Calculations on orthorhombic CrMnIr2 [No. 25] with r2SCAN + SOC yield a Cr orbital moment for magnetization along the a axis of 0.065 μB, a Mn orbital moment for magnetization along the a axis of 0.064 μB, a Cr orbital magnetic moment (spin quantization axis along b) of 0.056 μB and a Mn orbital magnetic moment (spin quantization axis along b) of 0.060 μB.

Calculations on rhombohedral Rb2Zn3ScF12 [No. 166] with r2SCAN yield an asymmetry parameter of the electric field gradient at Sc of 0.00, a Sc quadrupolar coupling magnitude of 8.87 MHz and a highest-frequency Sc NQR line of 1.90 MHz.

With r2SCAN, we obtain for tetragonal La2Pd3AgSb4 [No. 115] a La 5d PDOS per atom integrated over occupied states of 2.1, a centre of gravity of the occupied La 5d states with respect to the Fermi energy of -2.56 eV, a La 4f PDOS per atom integrated over occupied states of 0.2, a centre of gravity of the occupied La 4f states with respect to the Fermi energy of -1.59 eV, a Pd 4d PDOS per atom integrated over occupied states of 9.3 and a centre of gravity of the occupied Pd 4d states with respect to the Fermi energy of -3.55 eV.

Calculations on monoclinic Y6As2Te3Se [No. 12] with r2SCAN+rVV10 yield an imaginary part of the dielectric constant due to interband transitions at 3 eV of 4.9 and an imaginary part of the dielectric constant due to interband transitions at 5 eV of 9.4.

With r2SCAN shifted to the HSE06 gap, we obtain for rhombohedral Ag3InF6 [No. 167] an ordinary index n_o at 589 nm (E ⊥ c) of 1.65 and an index of refraction for c-polarized light (589 nm) of 1.64.

With r2SCAN, we obtain for tetragonal LaPd2BiSb [No. 129] a La 5d PDOS per atom integrated over occupied states of 2.0, a centre of gravity of the occupied La 5d states with respect to the Fermi energy of -2.30 eV, a La 4f PDOS per atom integrated over occupied states of 0.2, a centre of gravity of the occupied La 4f states with respect to the Fermi energy of -1.70 eV, a Pd 4d PDOS per atom integrated over occupied states of 9.3 and a centre of gravity of the occupied Pd 4d states with respect to the Fermi energy of -3.26 eV.

With r2SCAN, we obtain for monoclinic La12Co5Au [No. 12] a calculated bandgap energy of 0.00 eV.

With r2SCAN, we obtain for smithite (AgAsS2) a m_e* (2° from [001]) of 1.1 mₑ, a conduction-band effective mass 2° off the bc-plane normal of 1.9 mₑ and a m_e*[010] of 2.2 mₑ.

With r2SCAN, we obtain for CuAu6Ga2 [C2/m] a ⟨q_Bader⟩(Cu) of 0.32 e, a ⟨q_Bader⟩(Au) of -0.30 e and a ⟨q_Bader⟩(Ga) of 0.75 e.

With r2SCAN, we obtain for Hf2TiFe3 [P4/mmm] a ΔH_f of -0.13 eV per atom.

With r2SCAN, we obtain for tetragonal La2Pd4ZnAs3 [No. 115] a volume-specific absorption cross-section σ_abs/V of a small sphere in H₂O (400–700 nm) of 19 μm²/μm³ and a volume-specific absorption cross-section σ_abs/V of a small sphere in H₂O (700–1350 nm) of 8.2 μm²/μm³.

With r2SCAN, we obtain for trigonal LiCdSbF6 [No. 149] a nearest-neighbour bond length d(Li–F) of 2.06 Å, a nearest-neighbour bond length d(Cd–F) of 2.22 Å and a nearest-neighbour bond length d(Sb–F) of 2.22 Å.